First-principles data

Si32P4O74 supercell representing PSG with Si/P = 8, reaction P-O + H2S → P-SH + H-O of one molecule with one P-O bond, at one 1.59 Å bond picked for a low transition state and for a low product, with the attacked P bonded to 4 O, and the leaving O to 1 P and 1 Si at an angle of 136° to the bond, with the molecule beside it, before it reacts
functional: r2SCAN+rVV10
remark: the glass is a bond-switching model
distance between the attacked P and the leaving O: 1.58 angstrom
P(attacked)–S(molecule) distance: 3.64 angstrom
S–H distance (S from the molecule, H the transferred atom): 1.34 angstrom
separation between the departing oxygen and the hydrogen being transferred: 4.34 angstrom